## CoIrSi2 [P21], (001) slab, t_film = 9.2 Å
PBEsol results
average nearest-neighbor distance ⟨dNN⟩: 2.340 angstrom
distance between the top and bottom atomic planes of the slab: 7.494 angstrom
smallest interatomic separation: 2.281 angstrom

## monoclinic Ga2O3, (100) slab, t_film = 6.1 Å
PBE results
average nearest-neighbor distance ⟨dNN⟩: 1.888 angstrom
distance between the top and bottom atomic planes of the slab: 4.156 angstrom
smallest interatomic separation: 1.872 angstrom

## N3NbTi2 [P-3m1], (10-10) slab, t_film = 10.4 Å
PBEsol results
average nearest-neighbor distance ⟨dNN⟩: 2.022 angstrom
distance between the top and bottom atomic planes of the slab: 9.356 angstrom
smallest interatomic separation: 1.893 angstrom

## AlInPSb [R3m], (11-20) slab, t_film = 8.4 Å
PBEsol results
average nearest-neighbor distance ⟨dNN⟩: 2.499 angstrom
distance between the top and bottom atomic planes of the slab: 7.679 angstrom
smallest interatomic separation: 2.357 angstrom

## Mo2W3 [C2/m], (110) slab, t_film = 12.6 Å
PBEsol results
average nearest-neighbor distance ⟨dNN⟩: 2.627 angstrom
distance between the top and bottom atomic planes of the slab: 11.42 angstrom
smallest interatomic separation: 2.538 angstrom

## AlGaP2 [Pmc21], (010) slab, t_film = 13.4 Å
PBE results
average nearest-neighbor distance ⟨dNN⟩: 2.346 angstrom
distance between the top and bottom atomic planes of the slab: 11.60 angstrom
smallest interatomic separation: 2.261 angstrom

## Ge2PbSi [R3m], (11-20) slab, t_film = 4.2 Å
PBEsol results
average nearest-neighbor distance ⟨dNN⟩: 2.470 angstrom
distance between the top and bottom atomic planes of the slab: 3.071 angstrom
smallest interatomic separation: 2.376 angstrom

## AgCoSi4 [R-3m], (11-20) slab, t_film = 5.7 Å
PBEsol results
average nearest-neighbor distance ⟨dNN⟩: 2.289 angstrom
distance between the top and bottom atomic planes of the slab: 3.934 angstrom
smallest interatomic separation: 2.205 angstrom

## Cd3S2Se2Zn [R3m], (11-20) slab, t_film = 4.1 Å
PBEsol results
average nearest-neighbor distance ⟨dNN⟩: 2.421 angstrom
distance between the top and bottom atomic planes of the slab: 2.794 angstrom
smallest interatomic separation: 2.240 angstrom

## FeGa3 [P42/mnm], (100) slab, t_film = 6.2 Å
PBEsol results
remark: doubtful
average nearest-neighbor distance ⟨dNN⟩: 2.369 angstrom
distance between the top and bottom atomic planes of the slab: 4.800 angstrom
smallest interatomic separation: 2.181 angstrom

## Al2Cd [Immm], (100) slab, t_film = 13.0 Å
PBEsol results
average nearest-neighbor distance ⟨dNN⟩: 2.759 angstrom
distance between the top and bottom atomic planes of the slab: 11.46 angstrom
smallest interatomic separation: 2.694 angstrom

## 2H-AlCuO2 [P63/mmc], (11-20) slab, t_film = 5.7 Å
PBEsol results
average nearest-neighbor distance ⟨dNN⟩: 1.817 angstrom
distance between the top and bottom atomic planes of the slab: 4.435 angstrom
smallest interatomic separation: 1.772 angstrom

## In3ScTe4, (100) film, roughly 8 Å in thickness, outermost Te sites occupied by Se
LDA results
average nearest-neighbor distance ⟨dNN⟩: 2.809 angstrom
vertical distance between the top and bottom atoms: 6.737 angstrom
nearest-neighbor distance between a substituted site and the rest of the film: 2.540 angstrom

## ilmenite-type O3SnZn, (0001) slab, t_film = 4.8 Å
PBE results
average nearest-neighbor distance ⟨dNN⟩: 1.955 angstrom
distance between the top and bottom atomic planes of the slab: 2.866 angstrom
smallest interatomic separation: 1.921 angstrom

## InN3ScY [C2/m], (100) slab, t_film = 9.8 Å
PBEsol results
average nearest-neighbor distance ⟨dNN⟩: 2.149 angstrom
distance between the top and bottom atomic planes of the slab: 8.161 angstrom
smallest interatomic separation: 2.072 angstrom

## Ge2O6Ti [C2], (001) slab, t_film = 11.7 Å
PBE results
average nearest-neighbor distance ⟨dNN⟩: 1.766 angstrom
distance between the top and bottom atomic planes of the slab: 8.909 angstrom
smallest interatomic separation: 1.753 angstrom

## C2FeN2Te2 [C2/m], sheet, 1-layer-thick film
rev-vdW-DF2 results
average nearest-neighbor distance ⟨dNN⟩: 1.529 angstrom
vertical distance between the top and bottom atoms: 3.235 angstrom
unit cell dimension a: 3.814 angstrom
unit cell dimension b: 10.94 angstrom

## TiCrAlC [P-3m1], (10-10) surface, 5.1 Å film
PBE results
remark: doubtful
average nearest-neighbor distance ⟨dNN⟩: 2.150 angstrom
distance between the top and bottom atomic planes of the slab: 6.109 angstrom
smallest interatomic separation: 1.918 angstrom

## WMoN2 [P-6m2], (11-20) surface, 8.5 Å film
PBEsol results
average nearest-neighbor distance ⟨dNN⟩: 2.104 angstrom
distance between the top and bottom atomic planes of the slab: 6.996 angstrom
smallest interatomic separation: 2.051 angstrom

## CuPdSn2 [Pnnm], (010) slab, t_film = 14.1 Å
PBEsol results
average nearest-neighbor distance ⟨dNN⟩: 2.628 angstrom
distance between the top and bottom atomic planes of the slab: 12.52 angstrom
smallest interatomic separation: 2.590 angstrom

## zinc-blende BP [F-43m], (110) slab, t_film = 11.2 Å
PBEsol results
average nearest-neighbor distance ⟨dNN⟩: 1.929 angstrom
distance between the top and bottom atomic planes of the slab: 9.870 angstrom
smallest interatomic separation: 1.890 angstrom

## SbTe2Tl [R-3m], (11-20) slab, t_film = 4.5 Å
PBE results
average nearest-neighbor distance ⟨dNN⟩: 2.953 angstrom
distance between the top and bottom atomic planes of the slab: 2.591 angstrom
smallest interatomic separation: 2.814 angstrom

## GeSiW [I4mm], (110) slab, t_film = 9.2 Å
PBE results
average nearest-neighbor distance ⟨dNN⟩: 2.561 angstrom
distance between the top and bottom atomic planes of the slab: 7.385 angstrom
smallest interatomic separation: 2.509 angstrom

## As2In5NP2 [R3m], (11-20) slab, t_film = 4.2 Å
PBE results
average nearest-neighbor distance ⟨dNN⟩: 2.423 angstrom
distance between the top and bottom atomic planes of the slab: 3.023 angstrom
smallest interatomic separation: 2.091 angstrom